Relaxed structures from a DFT study of the aqueous equilibrium [Sn(C3H4N2)(H2O)3]²⁺ + C3H4N2 ⇌ [Sn(C3H4N2)2(H2O)3]²⁺; ligand, in any protonation state: pyrazole

They can include metastable forms and fragments. Learned potentials proposed many of the starting structures.

A dissolved species (6 C, 14 H, 4 N, 3 O and 1 Sn atoms, charge +2, singlet), relaxed in B3LYP-D4 in a continuum of water:
28
pbc="F F F"
Sn -1.325 -0.926 0.49
C 1.434 2.343 1.808
C 0.248 2.977 2.169
C -0.763 2.05 1.869
N -0.223 0.933 1.361
N 1.105 1.129 1.33
H 2.473 2.663 1.859
H 0.135 3.972 2.593
H -1.843 2.13 1.987
C 0.079 0.046 -3.637
C 0.105 1.362 -3.182
C -0.276 1.286 -1.833
N -0.513 0.009 -1.496
N -0.296 -0.726 -2.601
H 0.299 -0.39 -4.61
H 0.364 2.252 -3.749
H -0.39 2.081 -1.099
O 0.895 -1.647 0.586
O -1.082 -3.051 -1.289
O -0.317 -1.847 2.991
H -1.943 -3.466 -1.46
H 0.969 -2.094 1.453
H -0.238 -1.143 3.655
H -0.517 -3.766 -0.953
H -0.44 -1.741 -2.549
H 1.715 0.388 0.981
H -0.837 -2.544 3.422
H 1.182 -2.28 -0.095

A dissolved species (6 C, 12 H, 4 N, 2 O and 1 Sn atoms, charge +2, singlet), relaxed in B3LYP-D4 in a continuum of water:
25
pbc="F F F"
Sn -0.627 -0.661 1.747
C -2.395 -1.588 -0.914
C -2.88 -1.151 -2.157
C -2.535 0.197 -2.221
N -1.891 0.498 -1.079
N -1.799 -0.573 -0.272
H -2.44 -2.574 -0.453
H -3.41 -1.733 -2.906
H -2.705 0.953 -2.985
C 1.324 -0.809 -0.937
C 2.633 -0.535 -1.354
C 3.245 0.064 -0.255
N 2.332 0.123 0.728
N 1.156 -0.398 0.332
H 0.505 -1.276 -1.48
H 3.077 -0.743 -2.325
H 4.252 0.449 -0.106
O -0.868 1.646 1.379
O 1.283 0.567 3.252
H -1.514 1.394 -0.771
H 2.407 0.489 1.684
H -0.067 2.175 1.543
H -1.574 2.06 1.908
H 1.53 0.023 4.017
H 0.961 1.404 3.625

A dissolved species (6 C, 10 H, 4 N, 1 O and 1 Sn atoms, charge +2, singlet), relaxed in B3LYP-D4 in a continuum of water:
22
pbc="F F F"
Sn 0.128 0.403 -2.216
C -1.94 -2.549 0.342
C -0.737 -3.243 0.228
C 0.099 -2.402 -0.517
N -0.555 -1.269 -0.827
N -1.791 -1.38 -0.303
H -2.878 -2.8 0.834
H -0.501 -4.225 0.631
H 1.128 -2.545 -0.845
C 1.664 1.571 1.778
C 2.429 2.447 1.012
C 2.051 2.193 -0.313
N 1.118 1.225 -0.345
N 0.897 0.862 0.932
H 1.613 1.401 2.852
H 3.16 3.168 1.367
H 2.396 2.649 -1.24
O -1.838 1.312 -1.367
H -2.459 1.639 -2.043
H -2.457 -0.613 -0.411
H 0.227 0.129 1.161
H -1.754 2.026 -0.708

A dissolved species (6 C, 12 H, 4 N, 2 O and 1 Sn atoms, charge +2, singlet), relaxed in B3LYP-D4 in a continuum of water:
25
pbc="F F F"
Sn -0.097 -1.253 -1.527
C 1.273 -0.069 1.264
C 1.379 -0.347 2.634
C 0.573 -1.466 2.838
N 0.045 -1.8 1.649
N 0.454 -0.961 0.68
H 1.742 0.719 0.679
H 1.96 0.193 3.377
H 0.341 -2.039 3.734
C 0.133 3.202 -1.068
C 1.317 3.049 -1.786
C 1.388 1.677 -2.077
N 0.32 1.045 -1.566
N -0.426 1.983 -0.958
H -0.346 4.079 -0.637
H 2.025 3.825 -2.062
H 2.149 1.115 -2.616
O -2.143 -0.342 -0.819
O -1.386 -3.262 -0.215
H -0.59 -2.566 1.397
H -1.305 1.716 -0.514
H -2.851 -0.382 -1.486
H -2.513 -0.748 -0.014
H -2.345 -3.239 -0.364
H -1.095 -4.128 -0.545

A dissolved species with 12 outer waters (6 C, 38 H, 4 N, 15 O and 1 Sn atoms, charge +2, singlet), relaxed in B3LYP-D4 in a continuum of water:
64
pbc="F F F"
Sn -0.924 1.421 0.896
C 2.598 3.11 3.158
C 1.702 4.145 3.416
C 0.524 3.766 2.75
N 0.703 2.59 2.134
N 1.965 2.208 2.386
H 3.628 2.95 3.47
H 1.878 5.044 4
H -0.433 4.28 2.68
C 0.395 3.141 -3.032
C 1.125 4.061 -2.283
C 0.893 3.701 -0.943
N 0.082 2.636 -0.89
N -0.215 2.316 -2.16
H 0.272 3.014 -4.105
H 1.738 4.878 -2.655
H 1.269 4.153 -0.028
O 0.88 0.175 0.463
O -1.579 0.053 -1.408
O -0.652 -0.282 3.085
H -2.552 -0.066 -1.516
H 0.864 -0.751 0.814
H -0.154 0.153 3.819
H -1.233 -0.854 -1.232
H -0.784 1.471 -2.317
H 2.337 1.288 2.089
H -1.584 -0.372 3.397
H 1.264 0.147 -0.459
O -1.35 -1.982 -4.451
H -1.607 -1.057 -4.586
H -1.991 -2.331 -3.783
O -4.229 -0.602 -1.85
H -4.768 -0.68 -1.048
H -3.914 -1.52 -2.04
O 0.726 0.923 5.151
H 1.678 0.767 5.043
H 0.637 1.888 5.086
O -3.29 -0.459 3.842
H -3.849 -0.2 3.092
H -3.588 -1.354 4.069
O -2.948 -2.942 -2.422
H -3.324 -3.852 -2.475
H -2.227 -2.967 -1.756
O 3.446 -0.207 2.141
H 2.819 -0.939 2.25
H 3.786 -0.308 1.218
O 0.481 -2.208 1.633
H 0.05 -1.645 2.329
H 1.182 -2.713 2.072
O 2.062 -0.023 -1.904
H 1.682 -0.789 -2.409
H 2.033 0.738 -2.504
O 0.974 -2.197 -3.072
H 0.172 -2.099 -3.652
H 1.552 -2.837 -3.514
O 4.38 -0.344 -0.44
H 4.803 -1.181 -0.683
H 3.594 -0.27 -1.031
O -4.087 -5.445 -2.666
H -4.512 -5.76 -1.852
H -3.453 -6.143 -2.893
O -0.69 -2.535 -0.888
H -0.284 -2.539 0.004
H 0.046 -2.559 -1.538

A dissolved species with 12 outer waters (6 C, 36 H, 4 N, 14 O and 1 Sn atoms, charge +2, singlet), relaxed in B3LYP-D4 in a continuum of water:
61
pbc="F F F"
Sn 1.19 -0.321 -1.949
C 3.483 0.938 0.169
C 4.342 0.522 1.198
C 4.015 -0.814 1.423
N 3.029 -1.129 0.568
N 2.685 -0.077 -0.198
H 3.41 1.906 -0.319
H 5.099 1.112 1.708
H 4.405 -1.548 2.125
C 1.466 4.145 -1.72
C 2.387 3.999 -2.756
C 2.423 2.619 -3.014
N 1.583 1.978 -2.188
N 1.015 2.916 -1.413
H 1.103 5.023 -1.191
H 2.949 4.784 -3.254
H 3.009 2.059 -3.74
O -0.264 0.59 -0.514
O 0.625 -2.373 -0.181
H 2.501 -2 0.478
H 0.324 2.629 -0.718
H -1.229 0.539 -0.796
H -0.268 0.149 0.385
H 0.072 -1.938 0.499
H -0.002 -2.911 -0.728
O -1.305 3.328 1.503
H -1.492 3.728 0.614
H -0.36 3.111 1.495
O -3.293 -2.241 -0.993
H -2.59 -2.848 -1.333
H -4.13 -2.581 -1.343
O -2.859 0.45 -0.951
H -3.051 -0.517 -1.039
H -3.027 0.67 -0.005
O -1.2 -3.912 -1.497
H -0.998 -4.435 -2.288
H -1.303 -4.555 -0.745
O -2.564 -2.852 1.676
H -2.918 -2.599 0.796
H -1.836 -2.218 1.83
O -0.63 -0.686 1.785
H 0.051 -0.429 2.455
H -1.417 -0.11 1.945
O -2.205 2.432 -2.772
H -1.327 2.174 -3.093
H -2.489 1.687 -2.195
O 1.325 0.143 3.506
H 2.058 0.514 2.989
H 1.734 -0.56 4.035
O -1.982 4.428 -0.892
H -2.023 3.743 -1.605
H -1.341 5.083 -1.207
O -1.414 -5.25 0.848
H -0.467 -5.178 1.106
H -1.831 -4.446 1.24
O -2.74 1.052 1.744
H -3.442 1.157 2.403
H -2.257 1.922 1.707
O 1.306 -4.701 1.321
H 1.488 -4.447 2.239
H 1.178 -3.853 0.845
